When TiVIr2O8 (Immm) is calculated with SevenNet-0 (machine-learned potential), the volume is 11 A^3/atom.

When rhombohedral AgCuF6 (No. 148) ((11-20) in-plane biaxial strain of +2.4%) is calculated with HSE06 (remark: doubtful: two programs disagree under PBEsol), the E(ε) − E(0) is 4.638 meV per atom.